Simulation summary

antiperovskite Ti3InN; SG4; lowest optical phonon at the zone centre (negative if imaginary) 172.4 cm⁻¹
YWO4 (Cmmm, #65); DFT-HSE06; lowest optical phonon at the zone centre (negative if imaginary) 41.95 cm⁻¹
BaAuIn3 (I4mm), +2% biaxial strain in the (110) plane, other dimensions held; DFT-r2SCAN; lowest optical phonon at the zone centre (negative if imaginary) 42.36 cm⁻¹
Zn2AlBiO6 (R3), -3% biaxial strain in the (11-20) plane; DFT-r2SCAN; lowest optical phonon at the zone centre (negative if imaginary) 132.1 cm⁻¹; mean electronic relative permittivity 4.919; long-wavelength refractive index (mean over directions) 2.218
magnesium indium selenide (I-42m, #121), under biaxial strain of -0.8% in the (110) plane; DFT-PBEsol; lowest optical phonon at the zone centre (negative if imaginary) 63.06 cm⁻¹
MgZn4Te5 (I-4m2, #119); DFT-r2SCAN; lowest optical phonon at the zone centre (negative if imaginary) 38.58 cm⁻¹; mean lattice thermal conductivity at 300 K 12.67 W/(m K); lattice thermal conductivity across the c axis at 300 K 14.48 W/(m K); mean lattice thermal conductivity at 300 K with a single isotope of each element 13.10 W/(m K)
arsenic trisulfide (Pnma, #62), in the unit cell of Sb2S3; r2SCAN+D3(BJ); lowest optical phonon at the zone centre (negative if imaginary) -101.9 cm⁻¹
Ba2CuAu (P6_3/mmc, #194), -1.5% strain applied along the [1-100] axis; DFT-PBEsol; lowest optical phonon at the zone centre (negative if imaginary) 11.82 cm⁻¹
2H-silver, under +0.75% shear between [11-20] and [0001]; DFT-PBEsol; lowest optical phonon at the zone centre (negative if imaginary) 68.56 cm⁻¹
AcTlSe2 (R-3m, #166); DFT-r2SCAN; lowest optical phonon at the zone centre (negative if imaginary) 36.40 cm⁻¹; mean electronic relative permittivity 6.444; long-wavelength refractive index (mean over directions) 2.538; birefringence (extraordinary less ordinary index) 0.003
keutschite (AgCu2AsS4); PET-OMAD-S (machine-learned potential); lowest optical phonon at the zone centre (negative if imaginary) 40.52 cm⁻¹; mean lattice thermal conductivity at 300 K 1.894 W/(m K); lattice thermal conductivity across the c axis at 300 K 2.041 W/(m K); lattice thermal conductivity along the c axis at 300 K 1.600 W/(m K); mean lattice thermal conductivity at 300 K with a single isotope of each element 1.900 W/(m K)
Cs2PbZn2Te4 (C2/m, #12); DFT-r2SCAN; lowest optical phonon at the zone centre (negative if imaginary) 36.11 cm⁻¹
VZnAl2 (I-4m2); PET-OMat-S (machine-learned potential); lowest optical phonon at the zone centre (negative if imaginary) 166.1 cm⁻¹
K2Au2Se3S (Amm2, #38), in the unit cell of Rb2Au2Se3S; DFT-r2SCAN; lowest optical phonon at the zone centre (negative if imaginary) 14.31 cm⁻¹
calcium disulfide (I4/mcm, #140); PET-OMAD-S (machine-learned potential); lowest optical phonon at the zone centre (negative if imaginary) 97.08 cm⁻¹; mean lattice thermal conductivity at 300 K 6.453 W/(m K); lattice thermal conductivity across the c axis at 300 K 6.886 W/(m K); lattice thermal conductivity along the c axis at 300 K 5.588 W/(m K); mean lattice thermal conductivity at 300 K with a single isotope of each element 6.562 W/(m K)
zinc telluride (P6_422, #181), +2.25% strain applied along the [0001] axis; DFT (LDA); lowest optical phonon at the zone centre (negative if imaginary) 35.91 cm⁻¹